Simulation summary

crystal  symmetry  case  method  remark  result
InGaZnO$_{4}$ in a low-density amorphous state at 5.53 g/cm³  -  In atom (with a share of the trapped electrons; neighbours O at 2.18, 2.19, 2.20 and 2.22 Å; nearest metal In at 2.85 Å; 2.13 Å from the defect) at an O vacancy holding one H (charge -1; as H on metal; the missing O was bonded to 2 In and 1 Ga; nearest metals In at 1.9 Å, Ga at 1.9 Å, In at 2.1 Å, Zn at 3.9 Å and Zn at 3.9 Å)  r2SCAN  a learned potential made the glass; metals trap two of the electrons, and in HSE06 such forms are almost never as stable as charge +1  change in atomic-sphere s occupancy Δn$_{s}$ (same atom, with the defect minus without) 0.11
bare TiN(100)  -  surface Ti atom (bonded to 5 N, and to N of the adsorbate; level with the adsorbate-free surface's top heavy atom; one of 2 alike) beside intact adsorbed Hf(NMe2)4, coverage 0.86 per nm²  r2SCAN on r2SCAN+rVV10 geometries  -  atoms-in-molecules (AIM) charge on Ti in the ground state 1.87 e; net Bader charge of the core-ionized titanium atom, core-hole charge included 1.49 e
amorphous indium gallium zinc oxide with an atomic ratio of In:Ga:Zn = 4:2:3  -  O atom (bonded to 3 In and 1 Zn; 3.06 Å from the defect) at interstitial H (charge +1; as a hydroxyl; nearest metals Ga at 2.4 Å, In at 2.7 Å, Ga at 2.8 Å, In at 2.8 Å and In at 2.8 Å)  r2SCAN  not checked against measurements; a learned potential made the glass; without the cell's charged background, about 0.2 eV higher per unit of positive charge; with the core hole its sign may differ  O 1s binding energy shift in the initial-state approximation, relative to the O mean in the pristine film 0.09 eV; initial-state O 1s core-level binding energy shift relative to the same atom in the defect-free structure 0.17 eV
Mo  Im-3m  Ti-Ti pair (Ti on Mo's site), 108-site supercell, 4.47 Å apart, on lattice sites 4.46 Å apart, sharing 2 host neighbours  r2SCAN  this method missed its lab check on indium's pairs in Cu and Ag  E$_{b}$ (positive if bound) -0.054 eV
reaction C6H6* → cyclo[CCHCHCHCHCH]* + H* on Si-terminated hexagonal MoSi2(10-11)  -  -  RPBE//rev-vdW-DF2  -  TS energy vs. gas-phase reactant 1.27 eV
amorphous Al$_{2}$O$_{3}$ with 7.2 OH per 100 Å² of surface  -  MoO2Cl2 adsorbed on a full inhibitor layer of trichloro(propyl)silane (bound by Si(nPr)Cl3 + H* → SiC3H7Cl2* + HCl; 2.7 per nm²), less one molecule per cell,, surface cell area 1.11 nm², p = 10 Pa  transition-state theory on ωB97M-V//r2SCAN+rVV10  not checked against measurements; one patch of a glass that a learned potential made; the slab has a lower form; with estimated vibrations  lg θ$_{eq}$ for molecular adsorption at 400 °C, with no reactions considered -5.7
an extra Ti atom in amorphous W4N  -  relaxed from the largest voids, mean over sites  RPBE on r2SCAN geometries  not checked against measurements; a learned potential made the glass; the glass settled further at some sites  solution energy relative to bulk Ti -0.15 eV
amorphous In-Ga-Zn oxide (In:Ga:Zn = 2:2:1)  -  Zn atom (bonded to 5 O at 1.98 to 2.27 Å), defect-free, quenched sample 4  LAK on r2SCAN geometries  such values missed their lab check; a learned potential made the glass  QCC C_Q for Zn-67 -17.1 MHz
clean ruthenium (0001) surface  -  (1,3-cyclohexadiene)(p-cymene)ruthenium adsorbed, in-plane cell area 1.01 nm²  r2SCAN+rVV10  crowded by its periodic images; the adsorbed molecule has a nearly broken bond  adsorption energy for molecular (undissociated) adsorption, negative if favourable -3.37 eV
Ba:HfO$_{2}$ in the non-polar Pbcn phase, with Ba on 6.25% of cation sites and compensating V_O on 3.12% of O sites  -  fully relaxed, single Hf$_{30}$Ba$_{2}$O$_{62}$ SQS  r2SCAN  not checked against measurements  energy relative to the polar orthorhombic Pca2_1 phase 35.9 meV per formula unit
adsorbed CHCCHCHC on Co(0001)  -  -  rev-vdW-DF2  -  d(C_ads–Co_surf), shortest 1.88 angstrom; longest C-C bond length in the adsorbate 1.45 angstrom; longest C–H bond in the adsorbed species 1.10 angstrom
amorphous SiO2 with 4.1 OH per nm²  -  reaction O-[C4H12NSi]* + MoO2Br2 → O-MoOBr2(O[C4H12NSi])* at a full inhibitor layer of bis(dimethylamino)dimethylsilane (bound by SiMe2(NMe2)2 + H* → SiC4H12N* + C2H7N; 2.1 per nm²), 1.45 nm² cell, gas at 10 Pa  transition-state theory on HSE06-D3(BJ)//r2SCAN+rVV10  not checked against measurements; one patch of a glass that a learned potential made; the slab has a lower form; with estimated vibrations  log10 of the rate constant from the adsorbed state in s⁻¹ at 400 °C 1.1
sphalerite-structure Ga$_{0.75}$Sc$_{0.25}$N:Gd (4.17 at.% of cations)  -  fully relaxed, single Ga$_{34}$Sc$_{12}$Gd$_{2}$N$_{48}$ SQS  HSE06 on r2SCAN+rVV10 geometries  not checked against measurements; 4f levels left out  highest occupied level relative to that of the wurtzite phase, aligned at the anions -0.08 eV; CBM offset from the wurtzite phase with alignment at the anions -0.21 eV
wurtzite aluminum nitride  P6$_{3}$mc  Pb atom occupying an Al lattice site  DD-RSH-CAM  a charge may not be stable; this method missed its lab check on levels  PL FWHM (300 K, hole capture, initial charge 0) 0.65 eV
the gas-phase reaction As(vinyl)Cl2 → AsCl2 + vinyl  -  -  a collision-limit estimate on CCSD(T)//PBE0-D3(BJ)  not checked against measurements  log10 of the upper limit to the high-pressure-limit rate constant (s⁻¹) at 200 °C -13.3; log10 of the upper limit to the high-pressure-limit rate constant (s⁻¹) at 300 °C -7.7; log10 of the upper limit to the high-pressure-limit rate constant (s⁻¹) at 400 °C -3.7
the reaction HI* → H* + I* on Cu(111)  -  -  rev-vdW-DF2  not checked against measurements  ΔE of reaction with adsorbates at infinite separation -1.59 eV